Compound	Space group	Functional	Remark	Maximum zone-center phonon frequency (no LO-TO splitting) [cm^-1]
monoclinic IO$_{2}$F	C2	r2SCAN meta-GGA	without LO-TO splitting	879
monoclinic Hf$_{2}$Sc$_{3}$Cs$_{3}$S$_{10}$	Cm	r²SCAN+rVV10	without LO-TO splitting	343
monoclinic Sc$_{2}$S$_{5}$C$_{4}$N$_{4}$	C2/m	DFT-LDA	without LO-TO splitting	2154
cubic BeCd$_{3}$Te$_{4}$	P$\bar{4}$3m	r2SCAN meta-GGA	without LO-TO splitting	383